At the LDA level, Sc₆PAs₅ in C2/m shows a D(E) averaged from about 0.4 eV below to about 0.4 eV above EF of 0.153 states/eV per atom.
At the vdW-DF2 level, rhodium nickel germanide (RhNiGe) in F4̄3m shows a calculated band gap of 0.00 eV.
According to r2SCAN, a Sn_Ga center in Sc₂Ru₄GaAl intermetallic in P4/mmm (1 in every 4 substituted) has a D(E) averaged from about 0.4 eV below to about 0.4 eV above EF of 0.963 states/eV per atom.
At the r2SCAN level, a neutral Ti vacancy in ScTiPd2 in P4/mmm (32-atom cell, from the pure elements) shows a formation enthalpy of 1.42 eV.